Formula	Symmetry	System	Theory	Remark	Result
tetragonal (P42/nmc) HfO2 with Sn on 6.25% of the cation sites	-	clamped to the polar phase's (001) plane at 0% biaxial strain, in its own lowest orientation, one quasi-random Hf30Sn2O64 cell	DFT-r2SCAN	the same calculation in r2SCAN+rVV10 missed its lab check; the tetragonal cell is distorted, and is tetragonal only on average	direction-averaged clamped-strain static permittivity 38.0; out-of-plane static dielectric constant (constant strain, c axis in plane) 51.9; smallest eigenvalue of the static ε_r tensor at zero strain change 17.2; intermediate principal value of the clamped static dielectric tensor 44.9; largest principal static dielectric constant at fixed strain 52.0
InGaZnO4 (amorphous, low density, 5.24 g/cm³)	-	In atom (neighbours O at 2.09, 2.09, 2.15, 2.15 and 2.25 Å; nearest metal Ga at 2.88 Å; 4.61 Å from the defect) at an O vacancy holding one H (charge 0; as H on metal; the missing O was bonded to 2 In and 2 Zn; nearest metals Zn at 1.8 Å, Zn at 2.0 Å, Ga at 3.3 Å, In at 3.3 Å and In at 3.4 Å)	DFT-r2SCAN	not checked against measurements; a learned potential made the glass; it may ionize in a larger cell; this method's Ga and In couplings were 30 to 70% too small in two measured radicals; the isotropic part lacks core polarization; this form is never the stable one in HSE06	¹¹⁵In Fermi contact hyperfine coupling 121 MHz; smallest-magnitude principal value of the ¹¹⁵In hyperfine tensor 117 MHz; ¹¹⁵In hyperfine interaction along the principal axis of second-strongest coupling 118 MHz; ¹¹⁵In hyperfine coupling tensor principal component (largest in magnitude) 127 MHz
the reaction AlH2(CH3)* → AlH2* + CH3* on Al-terminated Ni2Al3(10-11)	-	-	r2SCAN+rVV10//rev-vdW-DF2	this method puts whole depositions too far uphill	reaction energy for separately adsorbed reactants and products 0.10 eV
GaAs	F-43m, no. 216	interstitial Li at the As-core 90° Lomer dislocation, Burgers vector 1/2⟨110⟩, line along ⟨110⟩, glide plane (001), core structure: 5/7 ring, one defect per 16.0 Å of line	HSE06 on r2SCAN geometries	the same calculation in r2SCAN missed its lab check in Si; may be much too strong, as the cell's other dislocations add to the shear; only the best place tried, as it's hardly bound or is repelled; includes the potential of a charged line, which depends on the cell; the crystal between the cell's cores is strongly sheared	defect–dislocation binding energy for q = +1, positive for attraction -0.02 eV
amorphous In-Ga-Zn oxide (In:Ga:Zn = 2:3:1)	-	O atom (bonded to 2 In, 1 Ga and 1 Zn; 3.45 Å from the defect) at interstitial H (charge -1; as H on metal; nearest metals In at 1.8 Å, In at 2.1 Å, Ga at 2.7 Å, Ga at 2.8 Å and In at 3.2 Å)	DFT-r2SCAN	such values missed their lab check; a learned potential made the glass; the structure isn't a minimum in HSE06; usually not the lowest form at this charge; includes a lasting rearrangement of the glass	¹⁷O quadrupolar coupling constant C_Q 3.36 MHz; electric-field-gradient (EFG) asymmetry η 0.55
monolayer MoS2 with 5.7 × 10¹⁴ cm⁻² of adsorbed hydrogen	-	removal of one surface atom as H2S(g), 1.40 nm² surface cell	RPBE//r2SCAN+rVV10	not checked against measurements; a rebuilt layer, which a real surface needn't reach; an upper bound; its electronic state is in doubt	ΔE_removal at the most favorable site found, with any ligands drawn from the surface -0.40 eV
wurtzite AlN	-	Os-for-Al substitution (Os_Al), total spin moment of 2 μB in the -1 charge state and 3 μB in the -2 charge state	DFT-r2SCAN	the carrier changes its orbital on the way; one vibration describes it poorly; such barriers missed their lab check, and real ones can be far lower	ΔE_b for electron capture, q = -1 (classical, from potential energy curves along the configuration coordinate) 0.03 eV; ΔE_b for e⁻ capture (Marcus), initial charge state -1 0.00 eV; E_b (Marcus), hole capture, q = -2 1.76 eV
bare β-Ga2O3(010)	-	ordered monolayer of the alcohol C8H18O (R-OH → RO* + H*, R = octyl, H* on a surface anion), 2-molecule cell, 2.91 molecules/nm²	optB88-vdW on rev-vdW-DF2 geometries	this kind of calculation missed its lab check; such changes were mostly too negative; includes a rearrangement of the surface	vacuum level shift ΔE_vac on coating, excluding band bending -0.08 eV
a free-standing (110) film of 8 cation layers cut from tetragonal (P42/nmc) HfO2	-	indexed on a 3.6 × 3.6 × 5.2 Å cell, with 2 × (O replaced by 2 F) on each face per 26 Å² cell	LDA on r2SCAN+rVV10 geometries	not checked against measurements; the bare film is only metastable; it may have no barrier to the lower form; only metastable	formation energy of the F-substituted slab from the clean slab and HF with loss of H2O, per O replaced by 2 F (negative if favourable) -2.980 eV
gaseous MnH(CO)	-	name: carbonylhydridomanganese	binary-encounter-Bethe (BEB) theory on G0W0 levels//ωB97X-D3(BJ)	not checked against measurements	electron-impact total ionization cross section (TICS) at 50 eV 7.05 Å²; electron-impact total ionization cross section (TICS) at 70 eV 7.58 Å²; electron-impact total ionization cross section (TICS) at 100 eV 7.63 Å²; electron-impact total ionization cross section (TICS) at 200 eV 6.52 Å²; electron-impact total ionization cross section (TICS) at 500 eV 4.15 Å²; electron-impact total ionization cross section (TICS) at 1000 eV 2.61 Å²
gas-phase reaction between Ta(CH3)3Cl2 and GeH2 yielding the insertion product Ta(GeH2Cl)(CH3)3Cl	-	-	collision theory for hard spheres 5 Å across	not checked against measurements; no saddle was found, and the real rate may be far lower; may be far slower at low pressure	log10 of an upper limit on the rate constant (cm³ molecule⁻¹ s⁻¹) at 100 °C in the high-pressure limit -9.5; log10 of an upper limit on the rate constant (cm³ molecule⁻¹ s⁻¹) at 200 °C in the high-pressure limit -9.5; log10 of an upper limit on the rate constant (cm³ molecule⁻¹ s⁻¹) at 300 °C in the high-pressure limit -9.5; log10 of an upper limit on the rate constant (cm³ molecule⁻¹ s⁻¹) at 400 °C in the high-pressure limit -9.4
gaseous RuOF2	-	name: difluorooxoruthenium	binary-encounter-Bethe (BEB) theory on G0W0 levels//ωB97X-D3(BJ)	not checked against measurements	electron-impact total ionization cross section (TICS) at 100 eV 8.74 Å²; electron-impact total ionization cross section (TICS) at 200 eV 7.81 Å²; electron-impact total ionization cross section (TICS) at 500 eV 5.07 Å²; electron-impact total ionization cross section (TICS) at 1000 eV 3.20 Å²